crystal; space group; theory; ΔHf [eV/atom]
KAg7B24O40; P1; r2SCANh; -2.25